Calculated properties

ωB97M-V/SMD//B3LYP-D4 with 12 explicit outer waters gives AsO₂(C₆H₄O₂)³⁻ (aq) (trigonal pyramidal, singlet, ligand bound by 1 phenolic O; ligand, in any protonation state: catecholate) a total intrinsic atomic orbital (IAO) charge on the outer waters of -1.06 e.
ωB97M-V/SMD//B3LYP-D4 with 12 explicit outer waters predicts that the [Pt(NH₂OH)₂(H₂O)₂]2+ cation in aqueous media (square planar, singlet, ligand bound by 2 amine N, protonated at O on N ×2; ligand, in any protonation state: hydroxylamine) has a total intrinsic atomic orbital (IAO) charge on the outer waters of 0.58 e.
ωB97M-V/SMD//B3LYP-D4 with 12 explicit outer waters gives [Y(C₃H₂O₄)₂(H₂O)₅]− in water (square antiprismatic, singlet, ligand bound by 3 carboxyl O; ligand, in any protonation state: malonate) a total intrinsic atomic orbital (IAO) charge on the outer waters of -0.11 e.
ωB97M-V/SMD//B3LYP-D4 with 12 explicit outer waters gives [Co(C₃H₂O₄)(OH)(H₂O)₃]⁰(aq) (octahedral, singlet, ligand bound by 2 carboxyl O; ligand, in any protonation state: malonate) a total intrinsic atomic orbital (IAO) charge on the outer waters of 0.06 e.
ωB97M-V/SMD//B3LYP-D4 with 12 explicit outer waters gives the [Y(C₃H₃O₄)(H₂O)₇]2+ cation in aqueous media (square antiprismatic, singlet, ligand bound by 1 carboxyl O, protonated at carboxyl O; ligand, in any protonation state: malonate) a total intrinsic atomic orbital (IAO) charge on the outer waters of 0.58 e.
ωB97M-V/SMD//B3LYP-D4 with 12 explicit outer waters gives [Pt(C₃H₂O₄)(OH)(H₂O)]− in water (square planar, singlet, ligand bound by 2 carboxyl O; ligand, in any protonation state: malonate) a total intrinsic atomic orbital (IAO) charge on the outer waters of -0.26 e.
ωB97M-V/SMD//B3LYP-D4 with 12 explicit outer waters gives aqueous [Ti(C2H5NO2)(OH)(H2O)4]²⁺ (octahedral, doublet, ligand bound by 1 carboxyl O, protonated at amine N; ligand, in any protonation state: glycinate) a total intrinsic atomic orbital (IAO) charge on the outer waters of 0.52 e.
ωB97M-V/SMD//B3LYP-D4 with 12 explicit outer waters predicts that the [Ce(H₂P₂O₇)(H₂O)₇]⁺ cation in water (capped square antiprismatic, doublet, ligand bound by 2 phosphoryl O, protonated at phosphoryl O ×2; ligand, in any protonation state: pyrophosphate) has a total intrinsic atomic orbital (IAO) charge on the outer waters of 0.36 e.
ωB97M-V/SMD//B3LYP-D4 with 12 explicit outer waters predicts that aqueous [Zr(H3SiO4)(OH)2(H2O)3]⁺ (octahedral, singlet, ligand bound by 1 O, protonated at O ×3; ligand, in any protonation state: silicate) has a total intrinsic atomic orbital (IAO) charge on the outer waters of 0.49 e.
ωB97M-V/SMD//B3LYP-D4 with 12 explicit outer waters predicts that aqueous [CoBr2(H2O)4] (octahedral, quartet) has a total intrinsic atomic orbital (IAO) charge on the outer waters of 0.17 e.
ωB97M-V/SMD//B3LYP-D4 with 12 explicit outer waters predicts that [Ge(C₆H₄O₂)₂(OH)₂]²⁻ in aqueous solution (octahedral, singlet, ligand bound by 4 phenolic O; ligand, in any protonation state: catecholate) has a total intrinsic atomic orbital (IAO) charge on the outer waters of -0.50 e.
ωB97M-V/SMD//B3LYP-D4 with 12 explicit outer waters gives [In(C₄H₄O₆)(OH)(H₂O)₄]⁰(aq) (octahedral, singlet, ligand bound by 1 carboxyl O, protonated at alcohol O ×2; ligand, in any protonation state: L-tartrate) a total intrinsic atomic orbital (IAO) charge on the outer waters of 0.04 e.